Relaxed structures from a DFT study of F on O's site next to interstitial H in LaAlO3 (R-3c)

They can include metastable forms, forms that only their symmetry keeps from distorting, and reference structures, such as a clean host or a free molecule. Many lattices were held, and may come from another functional. Learned potentials proposed many of the starting structures, and made any amorphous part.

A supercell with the defect (16 Al, 1 F, 1 H, 16 La and 47 O atoms), relaxed in r2SCAN:
81
Lattice="0 -6.1994 8.7408 -5.3688 3.0997 8.7408 -5.3688 -3.0997 -8.7408" pbc="T T T"
La -5.341 -3.091 -5.423
O -6.81 -2.481 -3.283
O -4.112 -2.238 -3.332
O -5.279 -4.681 -3.229
Al -5.385 -3.102 -2.188
La -2.749 -1.572 -1.224
O -5.47 -1.507 -1.17
La -5.348 -6.172 -1.074
O -3.941 -3.729 -1.114
La -8.062 -1.552 -1.108
O -6.628 -3.93 -1.026
Al -2.7 -4.64 0.034
Al -5.366 -0.016 -0.002
F -1.593 -1.286 0.81
O -4.975 -7.57 0.949
O -4.144 -5.264 1.044
O -6.841 -0.719 0.997
O -6.808 -5.54 1.11
O -8.006 -3.131 1.147
La -5.38 -3.122 1.099
O -4.129 -0.971 1.101
O -9.575 -0.909 1.141
O -2.69 -3.268 1.297
H -1.019 0.376 1.509
Al -5.332 -6.181 2.161
Al -2.769 -1.646 2.239
Al -8.071 -1.546 2.185
O -8.132 0.04 3.222
O -2.792 0.006 3.175
O -6.586 -7.082 3.281
O -3.916 -6.814 3.283
La -2.687 -4.664 3.297
La -8.046 -4.644 3.281
O -5.478 -4.619 3.252
O -6.621 -2.181 3.264
O -1.256 -2.175 3.255
La -5.37 -0.008 3.283
O -9.292 -2.397 3.362
O -3.963 -2.38 3.423
Al -2.67 1.529 4.337
Al -5.383 -3.104 4.393
Al -0.003 -3.101 4.376
La -5.38 -6.192 5.448
O -6.817 -3.797 5.402
O -1.425 -3.817 5.423
O -4.116 0.82 5.375
O -7.913 -6.242 5.476
O -2.561 -6.244 5.541
O -9.483 -4.022 5.475
O -4.127 -4.032 5.493
La -8.056 -1.57 5.464
La -2.692 -1.559 5.482
O -6.81 0.617 5.472
O -5.312 -1.601 5.567
Al -8.042 -4.652 6.549
Al -2.681 -4.651 6.581
Al -5.377 0.016 6.575
O -9.254 -5.548 7.648
O -6.598 -5.264 7.631
O -8.15 -3.054 7.605
La -5.373 -3.095 7.647
O -2.784 -3.051 7.591
O -3.944 -0.63 7.643
O -5.436 1.636 7.564
O -3.937 -5.497 7.719
O -1.27 -5.292 7.733
O -6.637 -0.792 7.768
Al -10.661 -6.097 8.747
Al -2.687 -1.544 8.742
La -7.999 -4.64 9.826
La -2.711 -4.603 9.84
O -6.782 -2.491 9.837
O -4.12 -2.278 9.767
La -5.358 -0.065 9.848
O -5.269 -4.725 9.919
Al -5.363 -3.113 10.94
O -3.921 -3.725 12.015
O -5.457 -1.51 11.962
O -6.601 -3.942 12.099
Al -8.039 -4.648 13.095
La -5.346 -3.108 14.222

A supercell with the defect (16 Al, 1 F, 1 H, 16 La and 47 O atoms), relaxed in HSE06:
81
Lattice="0 -6.1994 8.7408 -5.3688 3.0997 8.7408 -5.3688 -3.0997 -8.7408" pbc="T T T"
La -5.338 -3.09 -5.429
O -6.83 -2.516 -3.286
O -4.13 -2.218 -3.347
O -5.253 -4.687 -3.217
Al -5.385 -3.102 -2.19
La -2.75 -1.57 -1.244
O -5.492 -1.496 -1.188
La -5.344 -6.17 -1.066
O -3.921 -3.697 -1.117
La -8.06 -1.551 -1.111
O -6.608 -3.945 -1.011
Al -2.703 -4.639 0.038
Al -5.363 -0.02 -0.003
F -1.627 -1.308 0.787
O -4.948 -7.576 0.964
O -4.177 -5.248 1.016
O -6.864 -0.708 0.977
O -6.831 -5.574 1.112
La -5.384 -3.126 1.1
O -4.16 -1.01 1.11
O -9.592 -0.941 1.139
O -7.987 -3.144 1.165
O -2.679 -3.295 1.332
H -1.02 0.35 1.481
Al -5.329 -6.182 2.159
Al -2.774 -1.652 2.242
Al -8.071 -1.546 2.183
O -5.499 -4.609 3.237
O -2.816 0.019 3.153
O -8.154 0.051 3.205
O -6.562 -7.1 3.293
O -3.894 -6.78 3.282
La -2.684 -4.662 3.307
La -8.046 -4.638 3.281
O -6.6 -2.148 3.264
O -1.236 -2.139 3.253
La -5.365 -0.007 3.282
O -9.272 -2.409 3.377
O -3.94 -2.389 3.452
Al -2.669 1.527 4.334
Al -5.384 -3.103 4.395
Al -0.004 -3.099 4.378
La -5.383 -6.195 5.445
O -6.842 -3.784 5.383
O -1.45 -3.794 5.407
O -4.137 0.832 5.355
O -7.891 -6.254 5.488
O -2.534 -6.249 5.55
O -9.504 -4.054 5.478
O -4.151 -4.067 5.499
La -8.058 -1.575 5.464
La -2.694 -1.561 5.487
O -6.833 0.583 5.473
O -5.296 -1.613 5.589
Al -8.041 -4.652 6.549
Al -2.681 -4.649 6.583
Al -5.379 0.018 6.576
O -5.456 1.654 7.54
O -6.574 -5.231 7.628
La -5.375 -3.087 7.648
O -8.167 -3.042 7.591
O -2.811 -3.04 7.579
O -3.925 -0.594 7.643
O -9.227 -5.561 7.664
O -3.909 -5.517 7.739
O -1.245 -5.249 7.729
O -6.617 -0.799 7.791
Al -10.657 -6.091 8.75
Al -2.69 -1.543 8.743
La -7.99 -4.648 9.823
La -2.714 -4.599 9.84
O -6.801 -2.524 9.839
O -4.143 -2.267 9.75
O -5.249 -4.739 9.934
La -5.366 -0.063 9.853
Al -5.364 -3.112 10.94
O -5.478 -1.499 11.949
O -3.898 -3.691 12.01
O -6.576 -3.958 12.115
Al -8.038 -4.647 13.09
La -5.344 -3.111 14.223

A supercell with the defect (16 Al, 1 F, 1 H, 16 La and 47 O atoms), relaxed in PBEsol:
81
Lattice="0 -6.1994 8.7408 -5.3688 3.0997 8.7408 -5.3688 -3.0997 -8.7408" pbc="T T T"
La -5.332 -3.089 -5.422
O -6.835 -2.526 -3.284
O -4.133 -2.217 -3.349
O -5.247 -4.693 -3.208
Al -5.385 -3.104 -2.188
La -2.753 -1.568 -1.245
O -5.495 -1.491 -1.196
La -5.347 -6.176 -1.066
O -3.914 -3.688 -1.115
La -8.06 -1.549 -1.112
O -6.6 -3.946 -1.002
Al -2.7 -4.64 0.035
Al -5.364 -0.019 -0.004
F -1.602 -1.295 0.769
O -4.953 -7.586 0.967
O -4.181 -5.246 1.013
O -6.866 -0.712 0.97
O -6.836 -5.581 1.115
La -5.384 -3.125 1.101
O -9.599 -0.955 1.143
O -4.152 -1.016 1.098
O -7.983 -3.15 1.173
O -2.66 -3.291 1.333
H -1.034 0.361 1.507
Al -5.333 -6.184 2.162
Al -2.765 -1.643 2.239
Al -8.071 -1.547 2.183
O -2.823 0.026 3.147
O -5.503 -4.606 3.232
O -8.155 0.055 3.198
O -6.559 -7.102 3.301
O -3.893 -6.776 3.281
La -2.685 -4.662 3.306
La -8.045 -4.637 3.281
O -6.594 -2.14 3.263
O -1.228 -2.125 3.253
La -5.366 -0.006 3.282
O -9.263 -2.411 3.387
O -3.933 -2.39 3.451
Al -2.669 1.527 4.333
Al -5.383 -3.103 4.394
Al -0.004 -3.098 4.377
O -4.142 0.831 5.348
La -5.384 -6.194 5.446
O -6.847 -3.783 5.379
O -1.455 -3.794 5.401
O -7.887 -6.258 5.496
O -9.511 -4.065 5.478
O -4.155 -4.074 5.495
La -8.058 -1.576 5.466
La -2.695 -1.562 5.486
O -6.837 0.574 5.47
O -2.532 -6.251 5.55
O -5.289 -1.617 5.593
Al -8.043 -4.653 6.55
Al -2.682 -4.649 6.581
Al -5.378 0.018 6.574
O -5.459 1.658 7.53
O -6.573 -5.222 7.631
La -5.375 -3.087 7.646
O -8.175 -3.04 7.585
O -2.813 -3.035 7.571
O -3.918 -0.585 7.643
O -9.227 -5.566 7.672
O -3.912 -5.512 7.739
O -1.251 -5.246 7.731
O -6.61 -0.803 7.792
Al -2.689 -1.543 8.743
Al -10.669 -6.106 8.751
O -4.149 -2.27 9.742
La -7.994 -4.651 9.822
La -2.72 -4.594 9.838
O -6.805 -2.533 9.834
O -5.248 -4.746 9.943
La -5.366 -0.068 9.854
Al -5.366 -3.112 10.94
O -5.485 -1.493 11.941
O -3.895 -3.679 12.012
O -6.572 -3.958 12.12
Al -8.037 -4.647 13.09
La -5.344 -3.112 14.221

A supercell with the defect (16 Al, 1 F, 1 H, 16 La and 47 O atoms), relaxed in RPBE:
81
Lattice="0 -6.1994 8.7408 -5.3688 3.0997 8.7408 -5.3688 -3.0997 -8.7408" pbc="T T T"
La -5.337 -3.087 -5.424
O -6.828 -2.519 -3.287
O -4.127 -2.222 -3.343
O -5.25 -4.693 -3.211
Al -5.386 -3.104 -2.188
La -2.752 -1.571 -1.239
O -5.496 -1.497 -1.189
La -5.349 -6.176 -1.07
O -3.923 -3.696 -1.11
La -8.064 -1.551 -1.111
O -6.609 -3.945 -1.012
Al -2.699 -4.64 0.033
Al -5.365 -0.02 -0.004
F -1.588 -1.26 0.78
O -4.953 -7.58 0.963
O -4.166 -5.243 1.031
O -6.859 -0.714 0.98
O -6.826 -5.575 1.109
La -5.386 -3.121 1.099
O -4.142 -1.007 1.093
O -9.596 -0.946 1.141
O -7.984 -3.145 1.165
O -2.647 -3.277 1.315
H -1.025 0.389 1.524
Al -5.334 -6.182 2.163
Al -2.765 -1.641 2.239
Al -8.073 -1.547 2.184
O -5.504 -4.61 3.238
O -2.816 0.022 3.151
O -8.154 0.051 3.203
O -6.568 -7.095 3.296
O -3.902 -6.783 3.286
La -2.686 -4.663 3.302
La -8.046 -4.641 3.282
O -6.602 -2.148 3.266
O -1.236 -2.134 3.258
La -5.369 -0.007 3.283
O -9.273 -2.411 3.377
O -3.942 -2.393 3.436
Al -2.669 1.527 4.335
Al -5.384 -3.104 4.393
Al -0.004 -3.1 4.377
La -5.383 -6.194 5.447
O -6.838 -3.785 5.389
O -1.444 -3.8 5.411
O -4.133 0.827 5.356
O -7.891 -6.256 5.493
O -2.534 -6.25 5.547
O -9.503 -4.058 5.474
O -4.145 -4.066 5.49
La -8.058 -1.574 5.465
La -2.694 -1.562 5.484
O -6.828 0.581 5.465
O -5.287 -1.614 5.583
Al -8.045 -4.654 6.551
Al -2.682 -4.651 6.581
Al -5.378 0.016 6.573
O -5.457 1.65 7.536
O -6.581 -5.232 7.634
La -5.374 -3.091 7.646
O -8.176 -3.044 7.591
O -2.81 -3.04 7.575
O -3.927 -0.596 7.646
O -9.238 -5.565 7.665
O -3.92 -5.512 7.73
O -1.26 -5.258 7.738
O -6.618 -0.805 7.778
Al -2.688 -1.545 8.742
Al -10.674 -6.106 8.756
La -7.993 -4.649 9.823
La -2.715 -4.603 9.839
O -6.797 -2.524 9.83
O -4.139 -2.271 9.752
O -5.25 -4.742 9.936
La -5.363 -0.069 9.851
Al -5.365 -3.114 10.94
O -5.484 -1.498 11.946
O -3.904 -3.69 12.017
O -6.582 -3.956 12.111
Al -8.039 -4.647 13.091
La -5.345 -3.111 14.222
